Computed values

According to r²SCAN with HSE06 band edges, Vac(Cd) in Na₄CdU₃N₈ (No. 166) (remark: further charges may be stable) has a (3+/2+) charge transition level above the VBM of 0.54 eV, a (3+/2+) charge transition level below the CBM of 1.74 eV, a (2+/2-) charge transition level above the VBM of 0.57 eV and a (2+/2-) charge transition level below the CBM of 1.70 eV. At the DFT (r2SCAN) level, the Si(N)–O(N) pair in β-Si₃N₄ (remark: the host may rearrange around O_N(0)) shows an E_bind (O(N)× + Si(N)′ → (O(N)–Si(N))′, > 0 is attractive) of 0.91 eV. According to DFT (r2SCAN), a small hole polaron in chalcopyrite CuInS₂ (No. 122) (remark: no self-trapped carrier was found) has a self-trapping energy of 0.00 eV. According to DFT (r2SCAN), the (11-20) surface of γ-MnS (P63mc) (ending in MnS over MnS) has a calculated surface band gap of 2.26 eV. According to DFT (r2SCAN), the (101̄) facet of TaNb₂C₃ (No. 12) (terminated by TaNb₂C₃ over TaNb₂C₃) has an electron work function of 3.61 eV. According to hybrid DFT (HSE06), N(O) in Sn₃GeO₈ (No. 71) (4h site at (0, 0.2, 0.5)) has an emission bandwidth at 300 K for hole capture by a center of charge -1 of 0.67 eV. At the DFT (r2SCAN) level, a neutral Si vacancy in HfPtSi (Pnma) (Si-rich) shows an unrelaxed defect formation energy of 3.17 eV and a ΔM_tot of 0.0 μB. At the r²SCAN+U level, the (110) facet of WSi₂O₆ (No. 15) (terminated by O over WO) shows a displacement of surface oxygen atoms away from the middle of the slab of 0.04 Å. At the hybrid DFT (HSE06) level, Hᵢ in cubic BaSnO₃ (No. 221) shows a (1+/0) charge transition level above the VBM of 2.51 eV and a (1+/0) charge transition level below the CBM of 0.00 eV. At the r²SCAN+rVV10 with HSE06 band edges level, Si(Al) in GaAl₄Sb₅ (No. 44) (Wyck. 4d, x/a = 0, y/b = 0.4, z/c = 0.0) (remark: further charges may be stable) shows a (1+/1-) charge transition level above the VBM of 1.38 eV and a (1+/1-) charge transition level below the CBM of 0.22 eV. According to DFT (r2SCAN), a randomly mixed alloy of Ga₁.₉₁₇Gd₀.₀₈₃O₃ (No. 12) has an E_f of -2.14 eV per atom. According to r²SCAN with HSE06 band edges, C(P) in ZnIn₂SnP₄ (No. 121) (defect formation energy minimized over growth conditions) has a defect formation energy E^f for a mid-gap Fermi level of 2.54 eV. At the r²SCAN with HSE06 band edges level, Ta(Ti) in BaTi₂F₁₀ (No. 15) (remark: further charges may be stable; Its formation energy is below zero at every Fermi level, so either the crystal takes up this defect in bulk, or a competing phase that would limit it isn't listed) shows a zero-phonon energy for hole capture at a centre of charge 0 of 4.60 eV, a lattice reorganization energy λ (h⁺ capture, initial q = 0) of 1.35 eV, an avg. phonon energy (h⁺ capture at q = 0) of 62 meV, a lower limit on the Huang–Rhys factor for hole capture by a center of charge 0 of 21.8, a classical hole capture barrier (q = 0) of 1.97 eV and an emission maximum assuming radiative hole capture by a center of charge 0 of 3.26 eV. According to DFT (r2SCAN), the Fᵢ–O(F) pair in CaF₂ (No. 225) (remark: O_F–F_i(+2) has rearranged away from the named sites; the host may rearrange around O_F(+2)) has an E_bind (O(F)•• + Fᵢ× → (O(F)–Fᵢ)••, > 0 is attractive) of 1.19 eV. According to DFT (r2SCAN), the (001) surface of SrGa2S4 (Fddd) (ending in half a plane of Sr over S, from the bulk band edges) has an E_vac − E_CBM of 1.35 eV. According to r²SCAN with HSE06 band edges, interstitial Pt in 4H-SiC (P63mc) (remark: further charges may be stable) has a (2+/1+) charge transition level above the VBM of 0.82 eV and a (2+/1+) charge transition level below the CBM of 2.32 eV.